Within r2SCAN molecular dynamics, the Si recoil in Si (silicon) (No. 227) (individual trajectory, 144-atom cell, T = 0 K, struck atom bound to 4 Si atoms and given 15.7 eV of kinetic energy, directed about 3° from [211] and 22° from the direction of a bonding partner, Si atom 2.2 Å forward along the recoil axis at a lateral offset of 0.9 Å) (remark: from the last frame, without relaxing) is found to have a final number of silicon vacancies (V_Si) of 1, a final count of defect atoms (interstitials + shifted atoms + antisites) of 1, a number of same-species replacements of 1 and a final PKA displacement of 0.2 Å. Li on Si's site in 3C-SiC (F-43m) (neutral, 3 unpaired electrons) was studied in PBEsol (remark: from a small supercell, whose images affect the defect strongly), where its smallest eigenvalue of the on-site force-constant matrix of Li equals 4.9 eV/Å², its on-site force constant of Li along the intermediate principal axis equals 5.2 eV/Å² and its on-site force constant of Li along the stiffest direction equals 5.2 eV/Å². Sc-doped wurtzite GaN (41.7% of cations replaced), dopants in full columns along [0001] (Ga₂₈Sc₂₀N₄₈ supercell, cell shape and volume relaxed to zero stress) was studied in r2SCAN+rVV10 (remark: not checked against measurements), where its thickness-mode electromechanical coupling coefficient kt² equals 13.1 %. Within r2SCAN, an H atom (neighbours Zn at 1.97 Å (which has 4 O); nearest O at 2.06 and 2.45 Å) with the most spin in its sphere at interstitial H (charge 0; as H on metal; nearest metals Zn at 2.0 Å, Ga at 2.5 Å, Zn at 2.6 Å, Ga at 2.8 Å and Ga at 3.2 Å) in InGaZnO₄ in the amorphous state (remark: a learned potential made the glass; the structure isn't a minimum in HSE06; this form is never the stable one in HSE06) is found to have an atomic s spin population ρ_s in the PAW sphere of 0.292 electrons. The Ca-H pair (Ca_{Al}–Hᵢ) in α-aluminum oxide (charge state 0, C1 symmetry) was studied in PBEsol at r2SCAN's lattice, where its bond length r(H–O) in the defect centre equals 1.006 Å and its H···O distance from the defect H atom to the nearest acceptor it points toward equals 1.738 Å. A Ga atom (bonded to 4 O; 3.75 Å from the defect) at an O vacancy holding two H (charge 0; as two H on metals; the missing O was bonded to 2 In and 2 Zn; nearest metals Zn at 2.0 Å, In at 2.1 Å, In at 2.2 Å, Zn at 2.5 Å and Zn at 3.4 Å) in amorphous 2:1:1 indium-gallium-zinc oxide was studied in r2SCAN (remark: such values missed their lab check; a learned potential made the glass), where its ⁷¹Ga QCC (C_Q) equals -19.4 MHz and its quadrupolar asymmetry parameter η_Q equals 0.88. Within r2SCAN+rVV10, a C atom (bonded to 2 H, O and C) of intact adsorbed EtOH on clean NiSi(010) (Pnma setting, b the shortest axis) (adsorbate coverage of 0.89 per nm²) (remark: the thin slab distorts; the surface is metastable, as it has a lower form) is found to have a bond distance R(C–H) of 1.09 Å, a bond distance R(C–O) of 1.48 Å, a d(C–C) of 1.50 Å and a z − z(top heavy atom of the adsorbate-free surface) of 2.7 Å. Within ωB97X-D3(BJ), gaseous ZrCl4(NMe3)⁻ (doublet, anion of: tetrachloro(trimethylamine)zirconium) is found to have a maximum Cl–Zr–N valence angle of 177 degrees.